DFT results

compound  case  theory  remark  result
amorphous In-Ga-Zn-O (In:Ga:Zn = 2:2:1)  O atom (bonded to 3 In and 1 Ga; 3.89 Å from the defect) at interstitial H (charge -1; as a hydroxyl; nearest metals Ga at 2.7 Å, In at 2.7 Å, In at 2.8 Å, In at 2.9 Å and In at 3.1 Å)  r²SCAN  such values missed their lab check; a learned potential made the glass; metals trap two of the electrons, and in HSE06 such forms are almost never as stable as charge +1  ¹⁷O quadrupole coupling constant (C_Q) -2.72 MHz; EFG asymmetry parameter η 0.57
Ta(CH3)3Cl2 + AlH3 → TaH(CH3)3Cl + AlH2Cl (gas-phase ligand exchange)  -  collision-limit rate theory on PW6B95-D3(BJ)//ωB97X-D3(BJ)  not checked against measurements; no saddle was found, and the real rate may be far lower  upper bound on log10 k_HPL at 100 °C (k in cm³/molecule/s) -11.2; upper bound on log10 k_HPL at 200 °C (k in cm³/molecule/s) -10.5; upper bound on log10 k_HPL at 300 °C (k in cm³/molecule/s) -10.0; upper bound on log10 k_HPL at 400 °C (k in cm³/molecule/s) -9.7